DFT results

Compound; Symmetry; System; Functional; Remark; Result
In7AlN4P4; P3m1; -; r²SCAN-L; -; computed E_g 0.00 eV
AgSn3; No. 123; -; PET-OMat-S (machine-learned potential); without LO-TO splitting; highest optical phonon frequency at Γ 102 cm^-1
Pt5NiSi3; Amm2; -; GGA-PBEsol; -; "min. optical phonon freq. at Γ (imag. as negative) 56.26 cm^-1; electron-phonon coupling constant λ 0.291; electron mean free path at 300 K 9.698 nm"
Se2V3; No. 139; cell parameters taken from V3S2; HSE06 hybrid DFT; -; computed E_g 0.00 eV
AlMg6Sn; No. 38; -; TM; -; electronic density of states near the Fermi level (within about 0.2 eV) 0.355 states/eV per atom
AlO4P; No. 4; -; HSE06 hybrid DFT; -; min. optical phonon freq. at Γ (imag. as negative) 26.73 cm^-1
CrLu2O6; No. 121; cell parameters taken from Lu2MoO6; HSE06 hybrid DFT; -; "mean nearest-neighbour (NN) spacing 1.912 Å; mean bond length between the Cr site and its 4 nearest neighbours 1.631 Å"
BaLi2Sb2Sr; No. 115; -; SevenNet-l3i5 (machine-learned potential); doubtful: the cell is unstable against strain in DFT; "C44 2.17 GPa; Poisson's ratio (Hill) 0.420; polycrystalline longitudinal sound velocity 3.071 km/s; polycrystalline shear wave velocity 1.141 km/s; Debye temperature Θ_D from the average sound velocity 117.4 K"